DFT results

1. Cd2Nb2O7 (space group Fd-3m): r²SCAN (remark: without LO-TO splitting) top zone-centre optical mode 889 cm-1
2. LiCaAlN2 (space group P21/c): r²SCANh (remark: without LO-TO splitting) top zone-centre optical mode 716 cm-1